Computed values

| Compound | Space group | Functional | Remark | Result |
|---|---|---|---|---|
| MnBa2Li2O4F3 | P-42_1m | DFT-r2SCAN | - | total magnetic moment per atom 0.00 μ_B/atom |
| barium lanthanum sulfide BaLa2S4 | Cmcm | DFT-r2SCAN | - | total magnetic moment per atom 0.00 μ_B/atom |
| cesium selenide Cs2Se3 | Cmc2_1 | r2SCAN+rVV10 | - | ΔHf -1.01 eV/atom |
| Ba2GaSbO6 | Fm-3m | DFT-HSE06 | - | calculated energy gap 2.14 eV |
| potassium sodium aluminum hydride K4Na2Al2H11 | P4mm | DFT-HSE06 | - | calculated energy gap 1.08 eV |
| barium cobalt tantalum oxide Ba2CoTaO6 | R3m | r2SCAN+U | - | calculated energy gap 2.76 eV |
| calcium nickel boride Ca2Ni3B6 | Cmmm | DFT-PBE | - | mass per unit volume 4.56 g cm⁻³; E_compound − E_competing phases 64 meV/atom; E_coh per atom 5.37 eV/atom; DOS at the Fermi level 0.29 per eV per atom |
| lithium magnesium manganese fluoride Li2MgMnF6 | R3 | r2SCAN+U | the magnetic order is undecided | total magnetic moment per atom 0.50 μ_B/atom |